First-principles data

At the DFT-r2SCAN level, Rh3PtP2 (P-4m2) shows a formation energy from the elements of -0.8 eV/atom.
According to rev-vdW-DF2, bromine (Cmcm, no. 63) has a formation energy from the elements of 0.0 eV/atom.